Computed values

Task: estimate the r2SCAN+rVV10 result for the reaction O-W(NtBu)2(NMe2)* + H2O → O-W(NtBu)(NHtBu)(NMe2)(OH)* (addition across a double bond; following O-H* + W(NtBu)2(NMe2)2 → O-W(NtBu)2(NMe2)* + HNMe2; the grafted W is bonded to one O of the surface) on SiO2(101) (α-cristobalite, 4.9 single silanols/nm²) (1.63 nm² cell) (remark: charges from the smooth valence density).
Answer: net Bader charge of the reacting W at the TS 2.61 e and net Bader charge of the reacting N at the TS -1.28 e